First-principles data

NiAl (nickel monoaluminide) (space group Pm-3m, No. 221), molybdenum diffusion via vacancies, Ni-site substitutional–vacancy pair, vacancy also on the Ni site; RPBE on r2SCAN geometries (remark: the same calculation in r2SCAN missed its lab check; an upper bound); activation energy of diffusion at a fixed vacancy concentration: 2.32 eV
amorphous Ga-Zn mixed oxide with a molar Ga-to-Zn ratio of 2:1, O atom (bonded to 2 Ga and 1 Zn at 1.88 to 2.13 Å), defect-free, melt-quenched sample 1; r2SCAN with semicore states (remark: such values missed their lab check; a learned potential made the glass); quadrupole coupling C_Q of ¹⁷O: -3.86 MHz
one CO molecule on free-standing monolayer h-BN with a ten-atom hole (two fused rings) whose 8 rim atoms each carry one H, the relaxed defect's two sides differ, and one is called the upper, in its physisorption well on the upper side; r2SCAN+rVV10; O-C bond length in the molecule: 1.135 Å; largest displacement of an atom of the sheet: 0.23 Å; net spin moment: 0.00 μB
W in place of one Co atom 3.0 Å below the Co/Si-terminated CoSi(100) surface; rev-vdW-DF2 (remark: this method missed its lab check on pure metals); segregation energy (from the like site 4.3 Å deep, negative if this site is favored): -0.25 eV
reaction in which aqueous F⁻ cleaves the Si-H bond of Si(OH)2F-H, extra explicit waters: 3, etchant: 1 M, mechanism: associative; ωB97M-V/SMD//B3LYP-D4 (remark: this method missed its lab check; the change with temperature is unreliable); Gibbs energy barrier at 80 °C (largest rise from the reactants or any minimum reached first): 86.0 kJ/mol; log10 of the Eyring rate per bond in s⁻¹ (80 °C, 1 mol/L of etchant): 0.1
the reaction CFCO* → CCO* + F* on Cu(111); optB88-vdW//rev-vdW-DF2 (remark: not checked against measurements); reaction energy (each species adsorbed separately): -1.60 eV
InGaZnO4 (amorphous, low density, 5.24 g/cm³), O atom (bonded to 2 In and 1 Zn; 3.76 Å from the defect) at an O vacancy (charge +2; the missing O was bonded to 1 In, 1 Ga and 1 Zn; nearest metals Zn at 2.2 Å, Ga at 3.0 Å, Zn at 3.4 Å, In at 3.4 Å and Zn at 3.4 Å); LAK on r2SCAN geometries (remark: such values missed their lab check; a learned potential made the glass; the structure isn't a minimum in HSE06; includes a lasting rearrangement of the glass); quadrupole coupling C_Q of ¹⁷O: 4.27 MHz
Pca2_1 ZrO2:(Al,Si) with 12.5% Al and 6.25% Si on the cation sublattice and 3.12% charge-compensating V_O on the O sublattice, zero stress, one Zr26Al4Si2O62 special quasirandom structure (SQS); r2SCAN+rVV10 (remark: the polar phase is strongly distorted; the cell is held, and may deform if free); effective polar phonon frequency: 270 cm-1
InAs:Ge (F-43m, N_Ge = 2.8×10²⁰ cm⁻³, 1.56% of In sites), ordered neutral dopants, r2SCAN+rVV10 lattice parameters of the pristine host, spin-orbit coupling neglected; TASK on r2SCAN geometries (remark: the same calculation in HSE06 missed its lab check); rise of the absorption edge (undoped host with as many electrons in rigid bands): 1.230 eV; optical effective mass (undoped host with as many electrons in rigid bands): 0.255 m_e; unscreened plasma energy (undoped host with as many electrons in rigid bands): 1.23 eV
β-ZrF4(-111), reaction Zr* + 4 F* + 4 Hacac(g) → Zr vacancy + Zr(acac)4(g) + 4 HF(g) at a top Zr atom (originally bonded to 6 F), 1.80 nm² cell; HSE06-D3(BJ)//r2SCAN+rVV10 (remark: r2SCAN+rVV10 missed its lab check on which materials etch); overall reaction energy per atom removed: 2.59 eV
TiRh3 (space group Pm-3m); r2SCAN+SOC + Boltzmann transport (remark: the same calculation in r2SCAN missed its lab check); electron mean free path at 295 K, as ρλ over the phonon-limited resistivity: 5.82 nm; current-weighted electron mean free path at 295 K: 7.05 nm
5-layer stack of WS2 in AbA BcB CaC BcB AbA stacking, stacking listed bottom to top, anions in uppercase; rev-vdW-DF2 with spin-orbit coupling (remark: not checked against measurements); conduction band minimum relative to the vacuum above (at 0.53 of the way from Γ to K): -4.323 eV; share of the conduction band minimum on layer 1 from the bottom: 16 %; share of the conduction band minimum on layer 2 from the bottom: 24 %; share of the conduction band minimum on layer 3 from the bottom: 20 %; share of the conduction band minimum on layer 4 from the bottom: 24 %; share of the conduction band minimum on layer 5 from the bottom: 16 %
amorphous In-Zn mixed oxide with a molar In-to-Zn ratio of 1:5, O atom (bonded to 2 In and 2 Zn; 3.62 Å from the defect) at an O vacancy (charge +2; the missing O was bonded to 3 In and 2 Zn; nearest metals In at 2.5 Å, In at 2.5 Å, Zn at 2.5 Å, In at 2.6 Å and Zn at 2.7 Å); HSE06 on r2SCAN geometries (remark: such values missed their lab check; a learned potential made the glass; the sign means little, as η is near 1); quadrupole coupling C_Q of ¹⁷O: 3.01 MHz
clean Ge(001)-2×1 with −3.0% in-plane biaxial strain, reaction GeH4(g) → GeH3* + H* (dissociative adsorption) at the two atoms of one dimer (bare Ge and bare Ge), periodic surface cell, 2.41 nm²; r2SCAN+rVV10 (remark: not checked against measurements); adsorption energy before reaction (negative if bound): -0.37 eV; reaction energy (from the separated reactants to the product): -1.65 eV
gas-phase dissociative ionization e⁻ + PGMEA → CH3CHOC(O)CH3 + CH2OMe⁺ + 2 e⁻, parent molecule: 1-methoxy-2-propyl acetate; ωB97M-V//ωB97X-D3(BJ); thermochemical threshold energy at 0 K: 10.50 eV
the gas-phase dissociative ionization e⁻ + TiCl2(NEt2) → TiCl2 + NEt2⁺ (rearranged) + 2 e⁻; B2GP-PLYP-D3(BJ)//ωB97X-D3(BJ) (remark: not checked against measurements); thermochemical threshold energy at 0 K: 8.58 eV
the gas-phase dissociative electron attachment e⁻ + Fe(OH) → Fe + OH⁻; B2GP-PLYP-D3(BJ)//ωB97X-D3(BJ) (remark: not checked against measurements; a ground state's spin is unsure); thermochemical threshold energy at 0 K: 1.59 eV
P–Pd pair (neutral atoms, isolated), zero of energy at infinitely separated atoms, lowest electronic state obtained; scalar-relativistic PBE0 (remark: not checked against measurements); interaction energy (0.6 Å apart): 727.5 eV; interaction energy (0.7 Å apart): 442.8 eV; interaction energy (0.8 Å apart): 275.3 eV; interaction energy (0.9 Å apart): 166.1 eV; interaction energy (1 Å apart): 99.48 eV; interaction energy (1.1 Å apart): 59.91 eV
polar Pca2₁ Hf0.5Zr0.5O2 containing Ba on 3.12% of cation sites together with compensating O-site vacancies on 1.56% of O sites, (001) epitaxial film, -2% biaxial strain, alloy modeled by one Zr16Hf15BaO63 SQS; PBEsol (remark: not checked against measurements); lattice constant a: 5.157 Å; lattice constant b: 4.936 Å; lattice constant c: 5.154 Å
adsorbate-free Mo(110), surface Mo atom (bonded to 10 Mo, and to S of the adsorbate; level with the adsorbate-free surface's top heavy atom; one of 2 alike) beside the adsorbed product of the step EtSH → SEt* + H* (EtSH dissociates at a bond to H), at a coverage of 0.89/nm²; RPBE ΔSCF on r2SCAN+rVV10 geometries (remark: its lab check passed, but had no case like this; the product may have lower forms); core-level Mo 3d5/2 binding energy (from the Fermi level, calibrated to one measured line): 227.70 eV; core-level Mo 3d5/2 binding-energy shift (relative to the substrate's own line): -0.19 eV
splitting of Al(CH3)I2* into AlI2* and CH3* on the Al3Ta(110) surface with aluminum as the outermost layer; optB88-vdW//rev-vdW-DF2 (remark: this method puts whole depositions too far uphill); reaction energy (each species adsorbed separately): 0.47 eV
an adlayer of SiH3 on Si-terminated PtSi(011) (axes b < a < c), 1.58 nm² cell; optB88-vdW//rev-vdW-DF2 (remark: not checked against measurements; the surface itself rearranges; a forced packing, past saturation); mean formation energy per adsorbate (10.8 per nm², against SiH4(g) and H2(g)): 0.21 eV
GaN (gallium nitride) (space group P6_3mc, No. 186), shear displacement of 1/3[1-100] across the (0001) slip plane, glide set, 2% biaxial tensile strain in the slip plane; r2SCAN (remark: not checked against measurements); unstable stacking fault energy (relaxed only along the normal): 1706 mJ/m²; fraction of the slip at the energy's maximum (relaxed only along the normal): 0.5; greatest restoring stress (relaxed only along the normal): 29.06 GPa; fault energy after the whole slip (relaxed only along the normal): 62.0 mJ/m²
barium-doped Hf0.5Zr0.5O2, monoclinic P21/c polymorph, 6.25% cation-site substitution, 3.12% of O sites vacant as compensation, coherent with the (111) plane of the polar phase at +2% biaxial strain, in its own most stable orientation, one SQS supercell (Hf15Zr15Ba2O62); r2SCAN+rVV10 (remark: not checked against measurements); shortest edge of the pseudocubic cell: 4.978 Å; middle edge of the pseudocubic cell: 5.170 Å; longest edge of the pseudocubic cell: 5.343 Å
TiIr (space group P4/mmm), r2SCAN structure; PBEsol + Boltzmann transport with a constant mean free path (remark: not checked against measurements; the lattice has imaginary phonons at 295 K in one or more functionals); transverse orbital magnetoresistance Δρ/ρ (averaged over three axes, with field times mean free path at 100 T nm): 0.51 %; transverse orbital magnetoresistance Δρ/ρ (averaged over three axes, with field times mean free path at 1000 T nm): 19 %; longitudinal orbital magnetoresistance Δρ/ρ (averaged over three axes, with field times mean free path at 100 T nm): 0.17 %; longitudinal orbital magnetoresistance Δρ/ρ (averaged over three axes, with field times mean free path at 1000 T nm): 4.4 %
water-solvated C6H15NO3, singlet, protonated at alcohol O ×3; ligand, in any protonation state: triethanolamine; B3LYP-D4/C-PCM with no outer waters; highest harmonic wavenumber: 3801 cm-1
shorted SrRuO3(001)/BaTiO3(001)/SrRuO3(001) MFM stack (tetragonal P4mm ferroelectric, RuO2 electrode termination), film: 17 cation layers, termination: BaO, biaxial strain: -2%, electrodes: SrRuO3 (cubic perovskite) strained to the film, model: abrupt single-domain; r2SCAN+rVV10 (remark: not checked against measurements); lower principal strain of the electrode to fit the film (positive if tensile): -0.9 %; higher principal strain of the electrode to fit the film (positive if tensile): -0.9 %
gas-phase electron-impact dissociative ionization SO2I2 + e⁻ → SOI2⁺ (rearranged) + O + 2e⁻; r2SCAN-D4//ωB97X-D3(BJ) (remark: not checked against measurements); thermochemical threshold energy at 0 K: 13.21 eV
monoclinic HfO2 (space group P21/c), Ta on Hf's site, charge +1; PBEsol; distance from Ta to O (the nearest O): 1.95 Å; stretching force constant between Ta and O (the nearest O): 10.5 eV/Å²; distance from Ta to O (the 2nd nearest O): 1.97 Å; stretching force constant between Ta and O (the 2nd nearest O): 8.3 eV/Å²; distance from Ta to O (the 3rd to 4th nearest O): 2.06 Å; stretching force constant between Ta and O (the 3rd to 4th nearest O): 5.1 eV/Å²
Σ5 (001) twist grain boundary in CsCl-type RuAl; r2SCAN (remark: a lower structure may exist); shortest Al-Al distance: 2.71 Å; shortest Al-Ru distance: 2.39 Å; shortest Ru-Ru distance: 2.33 Å
clean cobalt (0001) surface, reaction Ru(EtCp)2 → C14H17Ru* + H* (by C-H scission; Ru(EtCp)2 = bis(ethylcyclopentadienyl)ruthenium) at a full inhibitor layer of 3-hexyne (bound by hexyne → C6H9* + ½ H2; 3.4 per nm²), 1.47 nm² surface unit cell, gas-phase pressure of 10 Pa; transition-state theory on rev-vdW-DF2//r2SCAN+rVV10 (remark: not checked against measurements; a higher saddle may lie on the way; an unconfirmed saddle; with estimated vibrations); Arrhenius activation energy of the reaction from the adsorbed state (250 °C): 1.94 eV; log10 of the rate constant of the reaction from the adsorbed state in s⁻¹ (250 °C): -5.6; log10 of the reverse rate constant in s⁻¹ (250 °C): 10.2; log10 of the reaction probability per collision (250 °C): -18.9
methylated amorphous SiO2 (a model of SiOCH), with 2.8 Si-CH3 and 1.4 OH per nm², carrying the product of O-H* + Ru(C6H6)(chd) → O-Ru(C6H6)(chd·H)*, reaction Ru(C6H6)(chd·H)* + H2 → RuH(C6H6)* + chd·H2, simulation cell cross-section 1.45 nm²; HSE06-D3(BJ)//r2SCAN+rVV10 (remark: not checked against measurements; one patch of a glass that a learned potential made; the slab may have a lower form); reaction energy (from the separated reactants to the adsorbed products): -0.60 eV; reaction energy (from the separated reactants to the separated products): 0.74 eV; reaction energy (from the separated reactants to the separated products, with the surface annealed): 0.50 eV; desorption energy of the gaseous product: 1.34 eV